DFT results

| compound | space group | case | method | result |
|---|---|---|---|---|
| Ag2BeGeTe4 | Ama2, #40 | - | HSE06 | computed smallest direct gap 0.579 eV |
| URe2 | Cmcm | - | PET-OMat-S (machine-learned potential) | formation energy 0.0 eV/atom |
| ordered AuAl0.5Ga0.5Se2 | I-4, #82 | - | PET-OMAD-S (machine-learned potential) | volume 24 Å³/atom |
| Mn4WTa5 | P4/mmm, #123 | under 6 GPa | r2SCAN | volume 14 Å³/atom |